Calculated properties

## transition state for the gas-phase ligand-exchange reaction SnCl4 + SiH(CH3)3 → SnHCl3 + SiCl(CH3)3, along the singlet reaction coordinate
ωB97X-D3(BJ) results
r_Sn–Cl (breaking bond): 2.51 Å
MBO of the breaking Sn–Cl bond: 0.60
r_Si–H (breaking bond): 1.76 Å
MBO of the breaking Si–H bond: 0.37
r(Sn–H) for the bond being formed: 1.78 Å
Mayer bond order of the developing tin–hydrogen bond: 0.53

## the gas-phase protolysis SnCl4 + HBr → SnBrCl3 + HCl
ωB97X-D3(BJ) results
Sn–Cl bond distance (reacting bond, first reactant): 2.28 Å
Mayer bond order of the reacting Sn-Cl bond in the first reactant: 1.04
Hirshfeld charge of Sn in the first reactant: 0.56 e
second reactant's reacting H–Br bond length: 1.42 Å
MBO of the reacting H–Br bond in reactant 2: 0.99